Calculated properties

| compound | space group | method | E_form [eV/atom] |
|---|---|---|---|
| Sr₂RuAgN | #123 | mBEEF | -0.40 |